r²SCAN+rVV10 with HSE06 band edges run on Fm-3m RbF(100) on P4/nmm LaCuOSe(102) finished: VBO (film − the substrate) = -5.73 eV, CBO (film − the substrate) = -0.610 eV
r²SCAN+rVV10 with HSE06 band edges run on rock-salt LiF(100)/tetragonal Sr₄As₂O(101) heterointerface finished: VBO (film − the substrate) = -6.44 eV, CBO (film − the substrate) = 3.67 eV
r²SCAN+rVV10 with HSE06 band edges run on cubic KCl(100)/tetragonal Ca₄As₂O(001) heterointerface, lattice match 2 finished: VBO (film − the substrate) = -4.47 eV, CBO (film − the substrate) = 0.266 eV
r²SCAN+rVV10 with HSE06 band edges run on tetragonal MgF₂(100)/M'-GdTaO₄(010) heterointerface (remark: 4f levels left out) finished: VBO (film − the substrate) = -2.17 eV, CBO (film − the substrate) = 1.85 eV
r²SCAN+rVV10 with HSE06 band edges run on rock-salt LiF(100)/trigonal La₂O₂S(011̄1) heterointerface finished: VBO (film − the substrate) = -4.01 eV, CBO (film − the substrate) = 3.75 eV
r²SCAN+rVV10 with HSE06 band edges run on Fm-3m CaS(100) on R-3m Sr2NI(0001) finished: VBO (film − the substrate) = 0.734 eV, CBO (film − the substrate) = 1.33 eV
r²SCAN+rVV10 with HSE06 band edges run on cubic LiCl(100)/anti-Ruddlesden-Popper Ca₄P₂O(001) heterointerface finished: VBO (film − the substrate) = -3.47 eV, CBO (film − the substrate) = 2.39 eV
r²SCAN+rVV10 with HSE06 band edges run on tetragonal CuInSe₂(110)/half-Heusler LiZnP(110) heterointerface finished: VBO (film − the substrate) = -0.300 eV, CBO (film − the substrate) = -1.41 eV
r²SCAN+rVV10 with HSE06 band edges run on cubic NaCl(100)/chalcopyrite MgGeP₂(001) heterointerface, lattice match 2 finished: VBO (film − the substrate) = -3.69 eV, CBO (film − the substrate) = 0.909 eV
r²SCAN+rVV10 with HSE06 band edges run on tetragonal ZrO₂(001)/hexagonal BN(0001) heterointerface, lattice match 2 finished: VBO (film − the substrate) = -2.15 eV, CBO (film − the substrate) = -1.97 eV
r²SCAN+rVV10 with HSE06 band edges run on rhombohedral BiI₃(0001)/rhombohedral SnSb₂Te₄(0001) heterointerface finished: VBO (film − the substrate) = -1.93 eV, CBO (film − the substrate) = -0.151 eV
r²SCAN+rVV10 with HSE06 band edges run on trigonal SrMg₂Bi₂(0001)/trigonal CaMg₂Bi₂(0001) heterointerface, lattice match 2 finished: VBO (film − the substrate) = -0.0933 eV, CBO (film − the substrate) = -0.0989 eV
r²SCAN+rVV10 with HSE06 band edges run on cubic CdTe(110)/cubic Mg₂Sn(110) heterointerface finished: VBO (film − the substrate) = -1.42 eV, CBO (film − the substrate) = -0.173 eV
r²SCAN+rVV10 with HSE06 band edges run on Fm-3m NaF(100) on Pm-3m KZnF3(100) finished: VBO (film − the substrate) = -0.957 eV, CBO (film − the substrate) = 1.50 eV
r²SCAN+rVV10 with HSE06 band edges run on cubic LiCl(100)/cubic Ca₃BiN(100) heterointerface finished: VBO (film − the substrate) = -5.13 eV, CBO (film − the substrate) = 2.05 eV
r²SCAN+rVV10 with HSE06 band edges run on trigonal MgCl₂(0001)/cubic Cs₂PtCl₆(111) heterointerface finished: VBO (film − the substrate) = -1.58 eV, CBO (film − the substrate) = 2.27 eV